DFT results

clean TiN(100), surface Ti atom (bonded to 5 N, and to O of the adsorbate; 0.2 Å above the adsorbate-free surface's top heavy atom) beside the adsorbed product of the step MoO2Cl2 → MoO2Cl* + Cl*, at a coverage of 0.86/nm² by PBEsol ΔSCF on r²SCAN+rVV10 geometries (remark: its lab check passed, but had no case like this; the product may have lower forms) -> Ti 2p3/2 core-level shift with respect to the substrate line 0.53 eV